First-principles data

* AlPtTcTi (space group F-43m, cubic): HSE06 computed E_g^dir 0.72 eV, computed band gap in the presence of spin-orbit coupling 0.68 eV, computed minimum direct band gap with spin-orbit coupling 0.68 eV
* ZrSrTeO6 (space group P-31c, trigonal): HSE06 computed E_g^dir 4.94 eV, computed band gap in the presence of spin-orbit coupling 4.81 eV, computed minimum direct band gap with spin-orbit coupling 4.93 eV
* ZrHfO4 (space group I41/a, tetragonal): GW (G0W0 from r²SCAN) computed E_g^dir 6.47 eV, QP weight at the VBM 0.78, QP renormalization factor Z_CBM 0.82, computed band gap in the presence of spin-orbit coupling 6.43 eV, computed minimum direct band gap with spin-orbit coupling 6.47 eV
* C21H12OS2 (space group P2/c, monoclinic): HSE06 computed E_g^dir 1.52 eV, computed band gap in the presence of spin-orbit coupling 1.45 eV
* C19H16O2 (space group P-1, triclinic): HSE06 computed E_g^dir 3.98 eV, computed band gap in the presence of spin-orbit coupling 3.93 eV
* cubic pyrochlore Nb2Ca2O7: HSE06 computed E_g^dir 2.93 eV, computed band gap in the presence of spin-orbit coupling 2.92 eV; vs measured: Nb2Ca2O7 (phase not stated): band gap 4.3 eV (powder)
* TlHg2UF6 (space group Fm-3m): HSE06 computed E_g^dir 2.83 eV
* C38H34N6 (space group P-1, triclinic): HSE06 computed E_g^dir 2.02 eV, computed band gap in the presence of spin-orbit coupling 2.00 eV
* In4MnCdSe8 (space group P-4, tetragonal): HSE06 computed E_g^dir 1.96 eV
* EuTlI3 (space group Cmcm, orthorhombic): HSE06 computed E_g^dir 2.89 eV
* CoNaRb2F6 (space group Immm, orthorhombic): HSE06 computed E_g^dir 4.09 eV
* C19H15OP (space group P-1, triclinic): HSE06 computed E_g^dir 3.19 eV, computed band gap in the presence of spin-orbit coupling 3.19 eV
* CaGe3Se4 (space group Pm, monoclinic): HSE06 computed E_g^dir 1.01 eV, computed band gap in the presence of spin-orbit coupling 0.96 eV
* TcAc2O5 (space group I4/m, tetragonal): HSE06 computed E_g^dir 1.96 eV, computed band gap in the presence of spin-orbit coupling 1.88 eV, computed minimum direct band gap with spin-orbit coupling 1.93 eV
* PbFe3P4O14 (space group P21/c, monoclinic): HSE06 computed E_g^dir 3.90 eV, computed band gap in the presence of spin-orbit coupling 3.35 eV
* SrCoP2O8 (space group C2/m, monoclinic): HSE06 computed E_g^dir 2.26 eV